Computed values

p(2×2)-O/Ir(111) (0.25 ML, fcc hollow), C atom (in CO; bonded to O, and to Ir of the surface) of reacted CoCp(CO)2 (split into C6H5CoO (on Ir) and CO (on Ir)), adsorbate coverage of 0.98 per nm² | r2SCAN ΔSCF on r2SCAN+rVV10 geometries (remark: its lab check passed, but had no case like this; other products may be lower) | core-level C 1s binding energy (from the Fermi level, calibrated to one measured line): 286.19 eV
wurtzite-type ZnO(10-10), clean surface, reaction ZnCl2* + NMe3(g) → ZnCl2(NMe3)* at a top Zn atom (originally bonded to 3 O), surface area of 1.34 nm² per cell | HSE06-D3(BJ)//r2SCAN+rVV10 (remark: not checked against measurements; a state may be metastable) | reaction energy of the ligand's uptake: -1.20 eV
defect-pyrochlore CaSnO3, stress-free, space group Fd-3m | HSE06 on r2SCAN+rVV10 geometries (remark: not checked against measurements; the defect-pyrochlore cell's phonons weren't tested) | theoretical band gap: 1.53 eV
zinc-blende indium monophosphide, carbon on the indium site (C_In), q = 0, 1 unpaired e⁻, off-site C, n_def = 1 × 10²⁰ cm⁻³ | PBEsol (partly with r2SCAN force constants) + T-matrix and Boltzmann transport (remark: the same calculation in r2SCAN missed its lab check; leaves out scattering by the defect's spin or reorientation) | lattice thermal conductivity at 200 K: 25.8 W/(m K) | lattice thermal conductivity at 400 K: 14.9 W/(m K) | lattice thermal conductivity at 600 K: 10.4 W/(m K)
amorphous oxide with a metal composition of In:Ga:Zn = 2:3:1, O atom (bonded to 2 In and 1 Ga; 3.24 Å from the defect) at an O vacancy holding one H (charge +1; as H on metal; the missing O was bonded to 2 In and 1 Ga; nearest metals Ga at 1.7 Å, In at 2.1 Å, In at 3.3 Å, In at 3.5 Å and Ga at 3.6 Å) | LAK on r2SCAN geometries (remark: such values missed their lab check; a learned potential made the glass) | quadrupole coupling C_Q of ¹⁷O: 3.94 MHz
gaseous CF3C≡CF⁺, doublet, cation of: tetrafluoropropyne | ωB97X-D3(BJ) | shortest C-F bond length: 1.218 Å | longest C-F bond length: 1.321 Å | shortest C-C bond length: 1.240 Å | longest C-C bond length: 1.534 Å
monoclinic zirconium(IV) oxide, lithium on the zirconium site (Li_Zr), net magnetization 1 μB (q = -2), 0 μB (q = -3) | HISS (remark: one charge is never the lowest (negative U); such values missed their lab check) | vertical emission energy if radiative (electron capture at charge -2): 2.53 eV | vertical photoionization energy (electron release from charge -3): 5.80 eV
bimolecular gas-phase addition step NH3 + WO2Cl2 → W(NH2O)(OH)Cl2 | ωB97X-D3(BJ) | transition-state entropy at 298 K and 1 bar (relative to the separated reactants, singlet path, step 2 of 2): -147.3 J/(mol K) | zero-point contribution to the transition-state enthalpy (relative to the separated reactants, singlet path, step 2 of 2): 4.8 kJ/mol
amorphous InGaO_x (In/Ga = 1/2), Ga atom (bonded to 5 O; 3.52 Å from the defect) at interstitial H (charge -1; as H on metal; nearest metals Ga at 1.8 Å, In at 1.9 Å, In at 2.7 Å, Ga at 2.9 Å and Ga at 3.4 Å) | r2SCAN (remark: such values missed their lab check; a learned potential made the glass; usually not the lowest form at this charge) | quadrupole coupling C_Q of ⁷¹Ga: 23.7 MHz | field-gradient asymmetry η: 0.27
amorphous SiO2 with 4.1 OH per nm², carrying the product of O-H* + Mo(C6H6)2 → O-Mo(C6H6)(C6H6·H)*, reaction Mo(C6H6)(C6H6·H)* + H2 → Mo(C6H6·H)(H2)* + C6H6 (with further changes of bonds, with the co-reactant's H-H bond parted), cell footprint 1.45 nm², gas pressure set to 10 Pa | transition-state theory on rev-vdW-DF2//r2SCAN+rVV10 (remark: not checked against measurements; a lower path may exist; from a constrained structure, not a true saddle; one patch of a glass that a learned potential made; the precursor's own reaction is doubtful; the slab has a lower form; with estimated vibrations) | log10 of the rate constant of the reaction from the adsorbed state in s⁻¹ (250 °C): 0.0
monoclinic hafnium(IV) oxide, nitrogen on the oxygen site (N_O), charge +2, spin 1/2, on the O site with 3 Hf at a mean 2.08 Å, about C1 symmetry, nucleus: Hf with 6 O at 2.03 to 2.28 Å and 1 N at 2.14 Å, 2.14 Å from the atom with the most spin | DD-PBE0 on HSE06 geometries (remark: the isotropic part lacks core polarization) | isotropic ¹⁷⁷Hf hyperfine coupling a: -9.69 MHz | axial ¹⁷⁷Hf hyperfine coupling b (A∥ = a + 2b): 0.90 MHz
diamond cubic elemental silicon, complex formed by a substitutional tin impurity and the silicon self-interstitial (Sn_Si–Si_i), charge +1, spin 1/2, about Cs symmetry, nucleus: Si with 4 Si at 2.35 to 2.44 Å and 1 Sn at 2.68 Å, 2.43 Å from the atom with the most spin, mean of 2 alike | r2SCAN on HSE06 geometries (remark: this charge is never the stable one) | net spin on the atom (in its Voronoi cell): 0.040 electrons
formation of [PtCl4(OH)2]²⁻ from [PtCl3(OH)3]²⁻, Cl⁻ and H⁺ in aqueous solution with release of H2O | ωB97M-V/SMD//B3LYP-D4 with 12 explicit outer waters (remark: not checked against measurements, and ωB97M-V/SMD's mean absolute error on binding constants is 1.8 log units) | log10 of the equilibrium constant at 25 °C: 6.2 | standard Gibbs energy of reaction at 25 °C: -35.6 kJ/mol
wurtzite AlN containing 8.33 at.% indium relative to total cations, (0001) film, ε_xx = ε_yy = -2%, single SQS cell (Al44In4N48) | HSE06 on r2SCAN+rVV10 geometries (remark: this method missed its lab check) | theoretical band gap (counting any defect levels): 5.02 eV
adsorbed AlF on Ru(0001) | optB88-vdW//rev-vdW-DF2 (remark: the same calculation in rev-vdW-DF2 missed its lab check on binding energies) | harmonic free energy of adsorption at 10 Pa (200 °C): -1.69 eV | harmonic free energy of adsorption at 10 Pa (300 °C): -1.46 eV | harmonic free energy of adsorption at 10 Pa (400 °C): -1.24 eV
SiHN(CH3)2* → N(CH3)2* + SiH* on Ni-terminated δ-Ni2Si(100) (b < a < c) | optB88-vdW//rev-vdW-DF2 (remark: not checked against measurements) | reaction energy (each species adsorbed separately): 0.32 eV
aqueous cleavage of the Si-O bond of Si(OH)2-O in the ring Si(OH)2O(Si(OH)2O)2 (a cluster model of strained SiO2) by water, neat H₂O, associative path, 3 added explicit H₂O | B3LYP-D4/C-PCM (remark: this method missed its lab check) | Gibbs energy rise at 25 °C (between the two points that set ωB97M-V's barrier): 93.6 kJ/mol
zinc-blende ZnSe in #216, silicon interstitial (Si_i), using elemental reference phases for the atomic chemical potentials | rev-vdW-DF2 with HSE06 band edges (remark: a lower state may be missing; not checked against measurements) | formation energy with Fermi level in mid gap: 3.35 eV | most stable charge with Fermi level in mid gap: 2 e
an O vacancy in amorphous In-Ga-Zn oxide (In:Ga:Zn = 3:2:1), mean over sites | HSE06 (remark: a learned potential made the glass; probably too shallow; leaves out levels buried in the valence band, so may be too shallow; some of its traps are shallow in r2SCAN, and may ionise in a larger cell) | filled Kohn-Sham defect level relative to the conduction band minimum (charge 0): -1.08 eV
dissociative electron capture by gaseous TaCl3 to give TaCl2⁻ and atomic chlorine | B2GP-PLYP-D3(BJ)//ωB97X-D3(BJ) (remark: not checked against measurements; a ground state's spin is unsure) | thermochemical threshold energy at 0 K: 3.31 eV
amorphous In-Zn oxide (In:Zn = 1:3), O atom (neighbours Zn at 1.96 Å (which has 3 O), In at 2.12 Å (5 O), Zn at 2.20 Å (4 O), In at 2.24 Å (6 O); 2.62 Å from the defect) at an O vacancy (charge +1; the missing O was bonded to 4 Zn; nearest metals Zn at 1.7 Å, Zn at 2.0 Å, Zn at 2.4 Å, Zn at 2.5 Å and Zn at 3.4 Å) | r2SCAN (remark: not checked against measurements; a learned potential made the glass; this form is never the stable one in HSE06) | isotropic ¹⁷O hyperfine coupling: -54.2 MHz | principal ¹⁷O hyperfine value (smallest in size): -47.6 MHz | principal ¹⁷O hyperfine value (middle in size): -47.8 MHz | principal ¹⁷O hyperfine value (largest in size): -67.3 MHz
a-InGaZnO4, Zn atom (bonded to 4 O; 2.69 Å from the defect) at an O vacancy (charge 0; the missing O was bonded to 1 Ga and 3 Zn; nearest metals Ga at 1.5 Å, Zn at 1.5 Å, Zn at 2.6 Å, Zn at 2.7 Å and Ga at 3.6 Å) | r2SCAN (remark: such values missed their lab check; a learned potential made the glass; the sign means little, as η is near 1) | quadrupole coupling C_Q of ⁶⁷Zn: 27.8 MHz | field-gradient asymmetry η: 0.91
gaseous InFI2, name: fluorodiiodoindium | ωB97M-V without VV10//ωB97X-D3(BJ) (remark: not checked against measurements) | mean static electronic polarizability: 15.7 Å³
C2HF⁻(g) → C2F⁻(g) + H(g), parent molecule: fluoroacetylene | ωB97M-V//ωB97X-D3(BJ) (remark: not checked against measurements; the ion is at best metastable) | dissociation energy at 0 K: 2.25 eV
fourth intermediate in the aqueous cleavage of the Si-N bond of SiF3-NHSiH3 (a cluster model of silicon nitride) by water (helped by H2PO4⁻), 3 further explicit waters, etchant at 1 mol/L, associative path; at this point: adduct | ωB97M-V/SMD//B3LYP-D4 | Si-N Wiberg bond order (bond to the leaving group): 0.41 | intrinsic atomic orbital charge on the central Si: 1.92 e | intrinsic atomic orbital charge on the leaving N: -0.93 e
β-phase Ga2O3 (C2/m) at a doping level of 3.2×10²¹ cm⁻³ (Al substituting for 8.33% of the Ga atoms), ordered array of neutral impurities, 6 nearest-neighbor O, pure host's r2SCAN lattice, local symmetry C_s, spin-orbit coupling neglected | r2SCAN (remark: not checked against measurements; another form is close in energy, and other methods may prefer it) | band velocity relative to the undoped band's (corrected for the array's band folding, conduction band, at the level that one electron per dopant would reach): 0.98 | spectral weight kept by the unfolded band (conduction band, at the level that one electron per dopant would reach): 98 % | share of the band on Al (conduction band, at the level that one electron per dopant would reach): 1.0 % | share of the band on the replaced atom before doping (conduction band, at the level that one electron per dopant would reach): 4.0 %
alpha-germanium, substitutional silver impurity (Ag_Ge) | r2SCAN with HSE06 band edges (remark: an unsure finite-size correction; spin-orbit coupling matters here, and is left out; less sure for a partly filled d or f shell; this method missed its lab check) | transition level above valence band (0/-1): 0.35 eV | transition level below conduction band (0/-1): 0.41 eV; vs experiment: Ge (Fd-3m): defect level above the valence band 0.116 eV (for Ag, acceptor, 0/- transition, substitutional, DLTS), defect level below the conduction band 0.28 eV (for Ag, acceptor)
SiCl3F adsorbed on Si-terminated C54-TiSi2(111) | r2SCAN+rVV10//rev-vdW-DF2 (remark: the same calculation in rev-vdW-DF2 missed its lab check) | adsorption energy (negative if bound): -0.37 eV | formation energy (against HF(g), SiH4(g), HCl(g) and H2(g)): -4.24 eV
gas-phase reaction WCl5 + Si(OCH3)(OSiH3)3 → W(CH3O)Cl4 + SiCl(OSiH3)3, second reactant: a molecular model of a methoxy group; surface modeled: silica | ωB97M-V//ωB97X-D3(BJ) | Eckart tunneling factor at the highest transition state (100 °C): 1 | Eckart tunneling factor at the highest transition state (200 °C): 1 | Eckart tunneling factor at the highest transition state (300 °C): 1 | Eckart tunneling factor at the highest transition state (400 °C): 1
amorphous In-Ga-Zn oxide (In:Ga:Zn = 3:1:2), H atom (of a hydroxyl; nearest O at 0.966 and 2.52 Å; its O has In at 2.21 Å (which has 5 O), In at 2.26 Å (6 O), In at 2.37 Å (6 O)) at interstitial H (charge +1; as a hydroxyl; nearest metals Ga at 2.7 Å, In at 2.8 Å, In at 2.8 Å, In at 2.8 Å and Zn at 2.9 Å) | LAK on r2SCAN geometries (remark: such values missed their lab check, which had only other elements; a learned potential made the glass; includes a lasting rearrangement of the glass) | quadrupole coupling C_Q of ²H: 0.306 MHz | field-gradient asymmetry η: 0.01
clean NiAl(110), N atom (bonded to 2 C and Si, and to Al of the surface) of intact adsorbed SiH2(NMe2)2, adsorbate coverage of 1.08 per nm² | r2SCAN ΔSCF on r2SCAN+rVV10 geometries (remark: its lab check passed, but had no case like this) | core-level N 1s binding energy (from the Fermi level, calibrated to one measured line): 399.31 eV
wurtzite ZnO with Na on 4.17% of the cation sites and compensating vacancies on 2.08% of the O sites, stress-free, one quasi-random Zn46Na2O47 cell, single domain | PBEsol (remark: the same calculation in r2SCAN+rVV10 missed its lab check) | piezoelectric constant d33: 13.3 pm/V | piezoelectric constant d31: -6.5 pm/V | piezoelectric constant d15: -14.3 pm/V | piezoelectric constant d33,f of a clamped film (along c): 6.47 pm/V